formula & system & functional & remark & result \\
\hline
amorphous 10:1:1 indium-gallium-zinc oxide & In atom (bonded to 6 O; 3.31 Å from the defect) at an O vacancy with one H 3.1 Å away (charge -1; as H on metal; the missing O was bonded to 4 In; the metals nearest to the vacant site are In at 1.7 Å, In at 1.9 Å, In at 2.2 Å, In at 3.1 Å and In at 3.7 Å) & DFT (r2SCAN) & such values missed their lab check, which had only other elements; a learned potential made the glass; it may ionize in a larger cell; metals trap two of the electrons, and in HSE06 such forms are almost never as stable as charge +1 & ¹¹⁵In quadrupolar coupling constant C_Q 155 MHz; EFG asymmetry parameter η 0.37 \\
amorphous oxide of In and Zn in the atomic ratio 2:1 & In atom (neighbours O at 2.05, 2.12, 2.14, 2.27 and 2.45 Å; H at 1.87 Å; nearest metal Zn at 3.25 Å; 1.87 Å from the defect) at an O vacancy holding two H (charge +2; as one H on metal and a hydroxyl; the missing O was bonded to 4 In; nearest metals In at 1.9 Å, In at 2.0 Å, In at 2.4 Å, In at 2.6 Å and In at 3.3 Å) & LAK on r²SCAN geometries & such values missed their lab check, which had only other elements; a learned potential made the glass; includes a lasting rearrangement of the glass & ¹¹⁵In quadrupolar coupling constant C_Q -219 MHz; EFG asymmetry parameter η 0.41 \\
amorphous oxide of In and Zn in the atomic ratio 5:1 & In atom (bonded to 5 O; 1.98 Å from the defect) at an O vacancy holding one H (charge +1; as H on metal; the missing O was bonded to 3 In; nearest metals In at 1.9 Å, In at 2.0 Å, In at 2.1 Å, Zn at 3.5 Å and In at 3.5 Å) & LAK on r²SCAN geometries & such values missed their lab check, which had only other elements; a learned potential made the glass; the sign means little, as η is near 1 & ¹¹⁵In quadrupolar coupling constant C_Q -317 MHz \\
amorphous 3:2:1 indium-gallium-zinc oxide & In atom (with a share of the trapped electrons; neighbours O at 2.13, 2.14, 2.35, 2.37 and 2.48 Å; nearest metal In at 2.98 Å; 5.54 Å from the defect) at interstitial H (charge -1; as a hydroxyl; nearest metals Ga at 2.5 Å, Ga at 2.6 Å, Ga at 2.6 Å, In at 2.8 Å and In at 2.8 Å) & DFT (r2SCAN) & such values missed their lab check, which had only other elements; a learned potential made the glass; it may ionize in a larger cell; metals trap two of the electrons, and in HSE06 such forms are almost never as stable as charge +1; includes a lasting rearrangement of the glass & ¹¹⁵In quadrupolar coupling constant C_Q 206 MHz; EFG asymmetry parameter η 0.30 \\
amorphous oxide of In and Zn in the atomic ratio 1:2 & In atom (bonded to 5 O; 2.79 Å from the defect) at an O vacancy (charge +2; the missing O was bonded to 2 In and 2 Zn; nearest metals Zn at 2.2 Å, Zn at 2.7 Å, In at 2.8 Å, In at 3.0 Å and Zn at 3.1 Å) & HSE06 on r²SCAN geometries & such values missed their lab check, which had only other elements; a learned potential made the glass & ¹¹⁵In quadrupolar coupling constant C_Q -135 MHz \\
amorphous oxide of In and Ga in the atomic ratio 2:1 & In atom (bonded to 6 O; 3.74 Å from the defect) at an O vacancy (charge +2; the missing O was bonded to 1 In and 2 Ga; nearest metals Ga at 2.6 Å, In at 2.7 Å, In at 2.9 Å, Ga at 2.9 Å and Ga at 3.5 Å) & LAK on r²SCAN geometries & such values missed their lab check, which had only other elements; a learned potential made the glass; includes a lasting rearrangement of the glass & ¹¹⁵In quadrupolar coupling constant C_Q 155 MHz \\
amorphous oxide of In and Ga in the atomic ratio 1:2 & In atom (bonded to 7 O; to 5 O without the defect; 2.57 Å from the defect) at interstitial H (charge +1; as a hydroxyl; nearest metals Ga at 2.4 Å, In at 2.6 Å, In at 2.7 Å, In at 2.9 Å and Ga at 3.1 Å) & DFT (r2SCAN) & such values missed their lab check, which had only other elements; a learned potential made the glass & ¹¹⁵In quadrupolar coupling constant C_Q 162 MHz; EFG asymmetry parameter η 0.75 \\
amorphous 2:3:1 indium-gallium-zinc oxide & In atom (bonded to 5 O; 2.47 Å from the defect) at an O vacancy (charge 0; the missing O was bonded to 2 Ga and 1 Zn; nearest metals Ga at 1.5 Å, Zn at 1.8 Å, In at 2.5 Å, Ga at 3.0 Å and Zn at 3.2 Å) & LAK on r²SCAN geometries & such values missed their lab check, which had only other elements; a learned potential made the glass; the sign means little, as η is near 1 & ¹¹⁵In quadrupolar coupling constant C_Q -307 MHz \\